Calculated properties

Si nitride Si-N scission by H₃PO₄ (Si(OH)₃-NHSiH₃ cluster, aqueous phase), with 3 extra explicit water molecules and 1 M etchant, via an associative route | ωB97M-V/C-PCM//B3LYP-D4 (remark: this method missed its lab check; ωB97M-V's Si-N barriers are far below those from measured etch rates) | ΔG‡(25 °C, largest rise from reactants or any earlier minimum) 39.8 kJ mol⁻¹ | log10 of the Eyring rate constant per bond (s⁻¹) at 25 °C and 1 M etchant 5.8
wet-etch step in which H₂SO₄ in water breaks the Si-O bond of the SiO₂ cluster model SiF₃-OSiH₃, with 3 extra water molecules treated explicitly, 1 mol L⁻¹ preassembled etchant, via an associative pathway | ωB97M-V/SMD//B3LYP-D4 (remark: this method missed its lab check) | ΔG‡(25 °C, largest rise from reactants or any earlier minimum) 65.6 kJ mol⁻¹ | lg(k/s⁻¹) per bond from Eyring theory at 25 °C and c(preassociated etchant) = 1 mol/L 1.3
wet-etch step in which H₃PO₄ in water breaks the Ti-O bond of the TiO₂ cluster model Ti(OH)₃-OTi(OH)₃, microsolvated by 3 additional H2O, etchant at 1 M, associative route (new group binds the metal first), not the lowest identified | ωB97M-V/C-PCM//B3LYP-D4 (remark: this method missed its lab check; the metal has fewer neighbors than in many solids, so may react far more easily than its film; the metal may hold too few waters; ωB97M-V's barriers on metals are below measured ones; forms with a further bridge, which can be much lower, were left out) | ΔG‡(25 °C, largest rise from reactants or any earlier minimum) 57.1 kJ mol⁻¹
wet-etch step in which HF in water breaks the Y-O bond of the Y₂O₃ cluster model Y(OH)F(H₂O)-OY(OH)₂(H₂O), 1 M etchant, 3 more waters treated explicitly, bond from the metal to the incoming group forms first | ωB97M-V/C-PCM//B3LYP-D4 (remark: this method missed its lab check; another path, with a much lower barrier, may be taken instead; the metal has fewer neighbors than in many solids, so may react far more easily than its film; the metal may hold too few waters; ωB97M-V's barriers on metals are below measured ones; forms with a further bridge, which can be much lower, were left out) | ΔG‡(25 °C, largest rise from reactants or any earlier minimum) 72.5 kJ mol⁻¹ | log10 of the Eyring rate constant per bond (s⁻¹) at 25 °C and 1 M etchant 0.1